rev-vdW-DF2 with HSE06 band edges run on rhombohedral MoS2, La_Mo, Δμi = 0 for all elements, relative to the elemental phases (remark: not checked against measurements) finished: formation energy for EF in the middle of the band gap = 2.04 eV, q minimizing the formation energy E_f(q) at EF = Eg/2 above the VBM = -1 e
rev-vdW-DF2 with HSE06 band edges run on argutite (GeO2), N_O, Δμi = 0 for all elements, relative to the elemental phases (remark: not checked against measurements) finished: formation energy for EF in the middle of the band gap = 4.49 eV, q minimizing the formation energy E_f(q) at EF = Eg/2 above the VBM = 0.00 e
r²SCAN+rVV10 with HSE06 band edges run on 2H-WSe2, Si_i, Δμi = 0 for all elements, relative to the elemental phases (remark: a lower state may be missing; not checked against measurements) finished: formation energy for EF in the middle of the band gap = 4.13 eV, q minimizing the formation energy E_f(q) at EF = Eg/2 above the VBM = 2 e
HSE run on As2Se3 in C2/m, Sb on As's site, on the 4i site with 3 Se neighbours at a mean 2.47 Å, with the pure elements as reservoirs (remark: not checked against measurements) finished: formation energy for EF in the middle of the band gap = -0.40 eV, q minimizing the formation energy E_f(q) at EF = Eg/2 above the VBM = 0.00 e, E_form at the VBM (q = 0) = -0.40 eV
HSE run on 3C-SiC, Cd_Si, Δμi = 0 for all elements, relative to the elemental phases (remark: not checked against measurements) finished: formation energy for EF in the middle of the band gap = 6.54 eV, q minimizing the formation energy E_f(q) at EF = Eg/2 above the VBM = -1 e, E_form at the VBM (q = +1) = 6.04 eV, E_form at the VBM (q = 0) = 6.63 eV, E_form at the VBM (q = -1) = 7.65 eV, E_form at the VBM (q = -2) = 9.13 eV
r²SCAN with HSE06 band edges run on C40 MoSi2, Al_i, Δμi = 0 for all elements, relative to the elemental phases (remark: an unsure finite-size correction; a lower state may be missing; the guest may have taken a host atom's site; not checked against measurements) finished: formation energy for EF in the middle of the band gap = 6.65 eV, q minimizing the formation energy E_f(q) at EF = Eg/2 above the VBM = 1 e
HSE run on anatase (TiO2), Zn_i, Δμi = 0 for all elements, relative to the elemental phases (remark: a lower state may be missing; not checked against measurements) finished: formation energy for EF in the middle of the band gap = -2.29 eV, q minimizing the formation energy E_f(q) at EF = Eg/2 above the VBM = 2 e, E_form at the VBM (q = +2) = -5.97 eV
r²SCAN with HSE06 band edges run on zinc blende GaP in No. 216, Al_i, Δμi = 0 for all elements, relative to the elemental phases (remark: a lower state may be missing; the guest may have taken a host atom's site; not checked against measurements) finished: formation energy for EF in the middle of the band gap = 3.02 eV, q minimizing the formation energy E_f(q) at EF = Eg/2 above the VBM = 1 e
r²SCAN with HSE06 band edges run on wurtzite GaN in No. 186, Er_Ga, Δμi = 0 for all elements, relative to the elemental phases (remark: the guest's 4f shell is frozen; not checked against measurements) finished: formation energy for EF in the middle of the band gap = -1.06 eV, q minimizing the formation energy E_f(q) at EF = Eg/2 above the VBM = 0.00 e
rev-vdW-DF2 with HSE06 band edges run on rutile SnO2, Ag_i, Δμi = 0 for all elements, relative to the elemental phases (remark: a lower state may be missing; not checked against measurements) finished: formation energy for EF in the middle of the band gap = 3.10 eV, q minimizing the formation energy E_f(q) at EF = Eg/2 above the VBM = 1 e
HSE run on C-type Dy2O3, As_O, Δμi = 0 for all elements, relative to the elemental phases (remark: the guest's 4f shell is frozen; not checked against measurements) finished: formation energy for EF in the middle of the band gap = 7.11 eV, q minimizing the formation energy E_f(q) at EF = Eg/2 above the VBM = 1 e, E_form at the VBM (q = +3) = 0.28 eV, E_form at the VBM (q = +1) = 4.37 eV, E_form at the VBM (q = -1) = 11.22 eV
rev-vdW-DF2 with HSE06 band edges run on ferroelectric TaLiO3, Mo_Ta, Δμi = 0 for all elements, relative to the elemental phases (remark: not checked against measurements) finished: formation energy for EF in the middle of the band gap = 3.04 eV, q minimizing the formation energy E_f(q) at EF = Eg/2 above the VBM = 1 e
rev-vdW-DF2 with HSE06 band edges run on zircon (ZrSiO4), Na_i, Δμi = 0 for all elements, relative to the elemental phases (remark: a lower state may be missing; not checked against measurements) finished: formation energy for EF in the middle of the band gap = 1.12 eV, q minimizing the formation energy E_f(q) at EF = Eg/2 above the VBM = 1 e
r²SCAN+rVV10 with HSE06 band edges run on h-BN in No. 194, Cl_i, Δμi = 0 for all elements, relative to the elemental phases (remark: a lower state may be missing; not converged with the cell's size; not checked against measurements) finished: formation energy for EF in the middle of the band gap = 2.31 eV, q minimizing the formation energy E_f(q) at EF = Eg/2 above the VBM = -1 e
HSE run on zinc blende GaSb in No. 216, As_Ga, Δμi = 0 for all elements, relative to the elemental phases (remark: an unsure finite-size correction; not checked against measurements) finished: formation energy for EF in the middle of the band gap = 1.94 eV, q minimizing the formation energy E_f(q) at EF = Eg/2 above the VBM = 1 e, E_form at the VBM (q = +2) = 1.41 eV, E_form at the VBM (q = +1) = 1.50 eV, E_form at the VBM (q = 0) = 1.94 eV
HSE run on cubic Y2O3 in No. 206, Ag_i, Δμi = 0 for all elements, relative to the elemental phases (remark: a lower state may be missing; not checked against measurements) finished: formation energy for EF in the middle of the band gap = 3.55 eV, q minimizing the formation energy E_f(q) at EF = Eg/2 above the VBM = 1 e, E_form at the VBM (q = +3) = -0.50 eV, E_form at the VBM (q = +2) = -0.14 eV, E_form at the VBM (q = +1) = 0.72 eV
r²SCAN with HSE06 band edges run on monoclinic ZrO2, K_i, Δμi = 0 for all elements, relative to the elemental phases (remark: a lower state may be missing; not checked against measurements) finished: formation energy for EF in the middle of the band gap = 3.69 eV, q minimizing the formation energy E_f(q) at EF = Eg/2 above the VBM = 1 e
rev-vdW-DF2 with HSE06 band edges run on zinc blende AlAs in No. 216, Ca_Al, Δμi = 0 for all elements, relative to the elemental phases (remark: not checked against measurements) finished: formation energy for EF in the middle of the band gap = 0.69 eV, q minimizing the formation energy E_f(q) at EF = Eg/2 above the VBM = -1 e
rev-vdW-DF2 with HSE06 band edges run on wurtzite AlN, Au_i, Δμi = 0 for all elements, relative to the elemental phases (remark: a lower state may be missing; not checked against measurements) finished: formation energy for EF in the middle of the band gap = 8.37 eV, q minimizing the formation energy E_f(q) at EF = Eg/2 above the VBM = 1 e
rev-vdW-DF2 with HSE06 band edges run on GaInZnO4 in No. 160, Rh_In, Δμi = 0 for all elements, relative to the elemental phases (remark: not checked against measurements) finished: formation energy for EF in the middle of the band gap = 2.25 eV, q minimizing the formation energy E_f(q) at EF = Eg/2 above the VBM = 0.00 e
HSE run on zinc-blende ZnSe in F-43m, interstitial P, with the pure elements as reservoirs (remark: a lower state may be missing; not checked against measurements) finished: formation energy for EF in the middle of the band gap = 3.59 eV, q minimizing the formation energy E_f(q) at EF = Eg/2 above the VBM = 1 e, E_form at the VBM (q = +3) = 1.88 eV, E_form at the VBM (q = +1) = 2.38 eV, E_form at the VBM (q = 0) = 3.72 eV, E_form at the VBM (q = -1) = 5.21 eV
HSE run on zinc blende CdS in No. 216, Cl_i, Δμi = 0 for all elements, relative to the elemental phases (remark: a lower state may be missing; not checked against measurements) finished: formation energy for EF in the middle of the band gap = 1.20 eV, q minimizing the formation energy E_f(q) at EF = Eg/2 above the VBM = 1 e, E_form at the VBM (q = +1) = 0.14 eV, E_form at the VBM (q = -1) = 2.82 eV
rev-vdW-DF2 with HSE06 band edges run on Si2ON2 in Cmc21, In on Si's site, with the pure elements as reservoirs (remark: not converged with the cell's size; not checked against measurements) finished: formation energy for EF in the middle of the band gap = 4.23 eV, q minimizing the formation energy E_f(q) at EF = Eg/2 above the VBM = -1 e
HSE run on ferroelectric NbLiO3, Sb_Nb, Δμi = 0 for all elements, relative to the elemental phases (remark: a hybrid suits this metal reservoir poorly; not checked against measurements) finished: formation energy for EF in the middle of the band gap = 4.97 eV, q minimizing the formation energy E_f(q) at EF = Eg/2 above the VBM = 0.00 e, E_form at the VBM (q = 0) = 4.97 eV
r²SCAN with HSE06 band edges run on monoclinic HfO2 in No. 14, Sr_Hf, Δμi = 0 for all elements, relative to the elemental phases (remark: not checked against measurements) finished: formation energy for EF in the middle of the band gap = 4.69 eV, q minimizing the formation energy E_f(q) at EF = Eg/2 above the VBM = -2 e
rev-vdW-DF2 with HSE06 band edges run on diamond-cubic Ge, Fe_i, Δμi = 0 for all elements, relative to the elemental phases (remark: an unsure finite-size correction; a lower state may be missing; not checked against measurements) finished: formation energy for EF in the middle of the band gap = 2.49 eV, q minimizing the formation energy E_f(q) at EF = Eg/2 above the VBM = 0.00 e
rev-vdW-DF2 with HSE06 band edges run on zinc blende Ge0.5Si0.5 in No. 216, Mn_Si, Δμi = 0 for all elements, relative to the elemental phases (remark: not checked against measurements) finished: formation energy for EF in the middle of the band gap = 1.72 eV, q minimizing the formation energy E_f(q) at EF = Eg/2 above the VBM = 0.00 e
r²SCAN with HSE06 band edges run on ordered Hf0.5Zr0.5O2 in No. 2, Cu_i, atomically ordered alloy, each species in equilibrium with its pure elemental phase (remark: a lower state may be missing; not checked against measurements) finished: formation energy for EF in the middle of the band gap = 2.28 eV, q minimizing the formation energy E_f(q) at EF = Eg/2 above the VBM = 1 e
HSE run on Al5Y3O12 garnet, Ge_Y, Δμi = 0 for all elements, relative to the elemental phases (remark: a hybrid suits this metal reservoir poorly; not checked against measurements) finished: formation energy for EF in the middle of the band gap = 8.32 eV, q minimizing the formation energy E_f(q) at EF = Eg/2 above the VBM = 1 e, E_form at the VBM (q = +1) = 5.17 eV, E_form at the VBM (q = -1) = 11.65 eV
HSE run on zinc-blende GaAs in F-43m, Ir on Ga's site, with the pure elements as reservoirs (remark: a hybrid suits this metal reservoir poorly; not checked against measurements) finished: formation energy for EF in the middle of the band gap = 2.29 eV, q minimizing the formation energy E_f(q) at EF = Eg/2 above the VBM = 0.00 e, E_form at the VBM (q = +2) = 1.79 eV, E_form at the VBM (q = +1) = 1.82 eV, E_form at the VBM (q = 0) = 2.29 eV, E_form at the VBM (q = -1) = 3.29 eV
rev-vdW-DF2 with HSE06 band edges run on zinc blende InSb, C_i, Δμi = 0 for all elements, relative to the elemental phases (remark: an unsure finite-size correction; a lower state may be missing; not checked against measurements) finished: formation energy for EF in the middle of the band gap = 4.55 eV, q minimizing the formation energy E_f(q) at EF = Eg/2 above the VBM = 1 e
HSE run on bixbyite In2O3 in No. 206, Al_i, Δμi = 0 for all elements, relative to the elemental phases (remark: a lower state may be missing; not checked against measurements) finished: formation energy for EF in the middle of the band gap = -4.76 eV, q minimizing the formation energy E_f(q) at EF = Eg/2 above the VBM = 3 e, E_form at the VBM (q = +3) = -8.67 eV